{"compound": "CoPt4Ni4 (100) surface", "space_group": "I4/mmm, no. 139", "system": "11.9 Å film", "method": "HISS", "WF [eV]": 4.53}
{"compound": "Sc5Ir4Ga (110) surface", "space_group": "P4/mmm, no. 123", "system": "4.5 Å film", "method": "SG4", "WF [eV]": 3.68}
{"compound": "ZrIrPdAl (110) surface", "space_group": "F-43m, no. 216", "system": "4.5 Å film", "method": "DFT (LDA)", "remark": "doubtful", "WF [eV]": 4.16}
{"compound": "YCu2Si2", "system": "film, in (100) orientation,, about 8 Å thick, with Ni for the outermost Cu", "method": "DFT-r2SCAN", "WF [eV]": 4.25}
{"compound": "Pd2NiSn4", "space_group": "R-3m", "system": "(10-11) surface, 14.4 Å film", "method": "DFT-PBEsol", "WF [eV]": 4.38}
{"compound": "SrScSn (100) surface", "space_group": "P4/nmm, no. 129", "system": "9.5 Å film", "method": "DFT-PBEsol", "WF [eV]": 3.16}
{"compound": "YSc2Cu", "system": "film, in (110) orientation,, about 8 Å thick (on the ordered crystal's own axes), with Hf for the outermost Sc", "method": "MS0", "remark": "doubtful", "WF [eV]": 3.56}
{"compound": "PtPd8Zn2 (100) surface", "space_group": "C2/m, no. 12", "system": "13.4 Å film", "method": "DFT (LDA)", "WF [eV]": 4.81}
{"compound": "Pt2B", "system": "film, in (10-11) orientation,, about 10 Å thick", "method": "WC", "WF [eV]": 5.09}
{"compound": "CaZnGe (11-20) surface", "space_group": "P6_3/mmc, no. 194", "system": "6.4 Å film", "method": "DFT-r2SCAN", "WF [eV]": 4.10}
{"compound": "CaAs2", "space_group": "Pnma", "system": "(001) surface, 20.7 Å film", "method": "DFT (LDA)", "WF [eV]": 3.74}
{"compound": "ZrSnS2Te2", "space_group": "Pm, no. 6", "system": "two-dimensional crystal, 1 layer", "method": "SOGGA", "remark": "doubtful", "WF [eV]": 5.42}
{"compound": "Sc4Au2AgGa (11-20) surface", "space_group": "R-3m, no. 166", "system": "9.5 Å film", "method": "DFT-HSE06", "WF [eV]": 3.79}
{"compound": "hcp aluminum (10-11) surface", "system": "19.6 Å film", "method": "rev-vdW-DF2", "WF [eV]": 4.24, "lab value": "Al (Fm-3m): work function = 4.24 eV (298 K, contact potential difference)"}
{"compound": "Ag2Zn3Ga2 (001) surface", "space_group": "C2/m, no. 12", "system": "6.5 Å film", "method": "DFT-PBEsol", "WF [eV]": 4.60}
{"compound": "Ta5W2 (0001) surface", "space_group": "R-3m, no. 166", "system": "6.5 Å film", "method": "HISS", "WF [eV]": 3.64}
{"compound": "La2NiAgZn (001) surface", "space_group": "P2_1/m, no. 11", "system": "6.9 Å film", "method": "WC", "WF [eV]": 2.45}
{"compound": "Co3Pt (100) surface", "space_group": "I4/mmm, no. 139", "system": "7.2 Å film", "method": "DFT-PBEsol", "WF [eV]": 4.92}
{"compound": "CrFeCo2 (100) surface", "space_group": "I-4m2, no. 119", "system": "3.5 Å film", "method": "HSEsol", "remark": "doubtful", "WF [eV]": 4.24}
{"compound": "RhAs2 (rhodium diarsenide)", "space_group": "P2_1/c, no. 14", "system": "(001)-oriented surface, 8.4 Å film", "method": "MS2", "WF [eV]": 4.91}
{"compound": "Ta5Rh (010) surface", "space_group": "Cmmm, no. 65", "system": "20.3 Å film", "method": "DFT-r2SCAN", "WF [eV]": 4.76}
{"compound": "Ni4S", "system": "film, in (001) orientation,, about 10 Å thick", "method": "DFT-PBEsol", "WF [eV]": 4.58}
{"compound": "PdAg2 (100) surface", "space_group": "Pnma, no. 62", "system": "11.5 Å film", "method": "GAM", "WF [eV]": 4.28}
{"compound": "VCoNi2Si5 (100) surface", "space_group": "Imm2, no. 44", "system": "7.6 Å film", "method": "DFT-r2SCAN", "WF [eV]": 4.75}